{"formula": "IrS2", "sg": "Pnma", "xc": "r2SCAN", "ρ_calc [g/cm³]": 8.43, "decomposition energy ΔEd (compound minus competing phases) [meV atom⁻¹]": -51, "E_coh per atom [eV/atom]": 4.84, "measured": "density = 8.43 g/cm³ (orthorhombic), cohesive energy = 4.77 eV per atom"}